First-principles data

a bilayer of WSSe (Se-W-S from the bottom) on MoSSe (Se-Mo-S from the bottom) in AbA CbC stacking, sites lettered from the bottom, anions in capitals, strained to a common lattice; HSE06 on r2SCAN+rVV10 geometries (remark: not checked against measurements); valence band maximum relative to the vacuum above (at Γ) -6.159 eV; share of the valence band maximum on layer 1 from the bottom 12 %; share of the valence band maximum on layer 2 from the bottom 88 %; conduction band minimum relative to the vacuum above (at K) -5.071 eV; share of the conduction band minimum on layer 1 from the bottom 100 %; share of the conduction band minimum on layer 2 from the bottom 0.00 %
parallel-stacked bilayer SnSe₂ (AbC AbC), stacking order: bottom → top, anions: uppercase; rev-vdW-DF2 with spin-orbit coupling (remark: not checked against measurements); valence band maximum relative to the vacuum above (at Γ) -6.053 eV; share of the valence band maximum on layer 1 from the bottom 50 %; share of the valence band maximum on layer 2 from the bottom 50 %; conduction band minimum relative to the vacuum above (at M) -5.540 eV; share of the conduction band minimum on layer 1 from the bottom 50 %; share of the conduction band minimum on layer 2 from the bottom 50 %